Simulation summary

elpasolite Cs₂AgBiCl₆ by HSE06 => computed minimum direct band gap 3.821 eV
CaBi₄O₆Br₂ [I4/mmm, #139] by HSE06+D3(BJ) (remark: doubtful) => computed minimum direct band gap 0.923 eV
C₇H₈N₄S [P2₁, #4], (001) biaxial strain, ε = -3% by RS-DDH => computed minimum direct band gap 5.082 eV
N₃Cl [Cmc2₁, #36], at 1 GPa by rev-vdW-DF2 => computed minimum direct band gap 1.947 eV